Calculated properties

| crystal | case | method | remark | result |
|---|---|---|---|---|
| La<sub>2</sub>Hf<sub>2</sub>O<sub>7</sub>, amorphous phase | - | r2SCAN+rVV10 | a learned potential made the glass | density 7.73 g/cm3 |
| solid Ga(C14H26N3)(Et)2 (C14H26N3 has SMILES CC(C)(C)NCc1ccc(CNC(C)(C)C)[n-]1) | molecular crystal, sp. gr. P21/c, Z(primitive) = 4, assumed isotypic with the Al analogue | rev-vdW-DF2 | - | density 1.273 g/cm3; unit cell dimension along the unique axis 17.697 Å |
| solid C3H9B3Cl3N3 (SMILES CN1B(Cl)N(C)B(Cl)N(C)B1Cl) | molecular crystal, space group P-1, Z = 4 in the primitive cell | rev-vdW-DF2 | - | density 1.625 g/cm3; lowest zone-center optical phonon frequency 25 cm-1 |
| Ca-doped m-HfO<sub>2</sub> (P21/c), 3.12 cat% Ca, with 1.56% compensating O vacancies | on a (001) polar-phase template at -2% epitaxial strain, in its own energetically favored orientation, one Hf<sub>31</sub>CaO<sub>63</sub> quasirandom configuration | r2SCAN+rVV10 | - | density 10.224 g/cm3; effective phonon frequency of the polar modes 362 cm-1 |
| monoclinic (P21/c) HfO2 with La on 6.25% of the cation sites and Nb on 6.25% of the cation sites | clamped to the polar phase's (001) plane at +2% biaxial strain, in its own lowest orientation, one quasi-random Hf28La2Nb2O64 cell | r2SCAN+rVV10 | - | density 9.576 g/cm3; effective phonon frequency of the polar modes 320 cm-1 |
| Pca2₁ ZrO<sub>2</sub> with 6.25% La on cation sites and compensating vacancies on 1.56% of O sites, dopants filling adjacent cation planes perpendicular to the b axis in turn | fully relaxed Zr<sub>30</sub>La<sub>2</sub>O<sub>63</sub> supercell | r2SCAN+rVV10 | - | density 6.041 g/cm3; effective phonon frequency of the polar modes 286 cm-1 |
| polar Pca2₁ ZrO<sub>2</sub> with cation-site fractions of 6.25% Y and 6.25% Ta | (001) film, in-plane biaxial strain -2%, a single quasi-random Zr<sub>28</sub>Y<sub>2</sub>Ta<sub>2</sub>O<sub>64</sub> configuration | r2SCAN+rVV10 | - | density 6.452 g/cm3; effective phonon frequency of the polar modes 320 cm-1 |
| monoclinic (P21/c) Hf0.5Zr0.5O2 with Gd on 6.25% of the cation sites and compensating vacancies on 1.56% of the O sites | clamped to the polar phase's (001) plane at -3% biaxial strain, in its own lowest orientation, one quasi-random Hf15Zr15Gd2O63 cell | r2SCAN+rVV10 | - | density 8.237 g/cm3; effective phonon frequency of the polar modes 365 cm-1 |